First-principles data

[LDA] ZnSnBi₂ in I4̄2d: C33 = 62.52 GPa, C44 = 25.50 GPa, Voigt-Reuss-Hill Poisson ratio ν_VRH = 0.305, longitudinal sound velocity v_l (polycrystalline) = 3.031 km s⁻¹, shear sound speed (polycrystalline) = 1.605 km s⁻¹, Debye temperature from elastic constants = 166.9 K
[MACE-MPA-0 (machine-learned potential)] TaNbCN in Pmn21: cell volume per atom = 11 Å3/atom